Formula & Space group & System & Theory & Formation enthalpy [eV/atom] & lab value \\
\hline
K$_{3}$(CO$_{3}$)F & R-3c, #167 & - & r²SCAN & -2.17 & - \\
C$_6$CoK$_2$N$_6$Na & Fm$\bar{3}$m & nonmagnetic calculation & r2SCAN+rVV10 & -0.15 & - \\
tetragonal Na$_3$PS$_4$ & - & - & GGA-PBE & -0.89 & - \\
Na$_2$PtS$_3$ & C2/m & - & HSE & -0.82 & - \\
Cr$_5$S$_8$Tl & C2/m & - & r²SCAN & -1.01 & - \\
As$_2$CdMg$_2$ & Cm & - & r2SCAN+rVV10 & -0.53 & - \\
BeCaO$_4$Si & P2$_1$/c & - & r²SCAN & -3.16 & - \\
WCoB & Pnma & - & GGA-PBE & -0.44 & - \\
ClMnO$_3$Sr$_2$ & P4/nmm & - & PBE+U & -2.63 & - \\
Ga$_2$Hf$_3$NiSc$_3$ & P$\bar{6}$2m & - & GGA-PBE & -0.38 & - \\
TlVF6 & R-3 & - & r²SCAN & -2.77 & - \\
AlSe$_3$Si & P$\bar{3}$1m & - & r2SCAN+rVV10 & -0.72 & - \\
Br$_2$Hg & Pnma & - & r2SCAN+rVV10 & -0.53 & Br2Hg (Cmc21): formation enthalpy = -40.6 kcal/mol, or -0.587 eV/atom (298 K) \\
GaLiY & P$\bar{6}$2m & - & GGA-PBE & -0.43 & - \\
Cs2Te & Pnma & - & r²SCAN & -1.24 & formation enthalpy = -361.42 kJ/mol (solution calorimetry) \\
YbCl2 & P63mc & - & r2SCAN+rVV10 & -2.66 & YbCl2 (Pbca): formation enthalpy = -191.1 kcal/mol, or -2.762 eV/atom (298 K) \\
F$_4$Fe$_2$MnO$_2$ & P4$_2$/mnm & - & r2SCAN+U & -2.35 & - \\
Cr$_5$LiSe$_8$ & R3m & - & r²SCAN & -0.82 & - \\
Cl$_5$Fe$_3$HO & P31m & - & r2SCAN+rVV10 & -1.17 & - \\
Co$_9$Ga$_8$In$_2$ & P4/mmm & - & r²SCAN & -0.14 & - \\
GaO$_4$Ru & P2$_1$/c & - & r²SCAN & -1.47 & - \\
B$_2$FeIr$_5$Mn$_2$ & P4/mbm & - & r²SCAN & -0.39 & - \\
B2 AgCl & - & - & HSE & -0.45 & AgCl (cubic, Fm-3m): formation enthalpy = -127 kJ/mol, or -0.6581 eV/atom (298 K) \\
ordered LiMg$_{0.5}$Zn$_{0.5}$As & P$\bar{4}$m2 & - & r²SCAN & -0.74 & - \\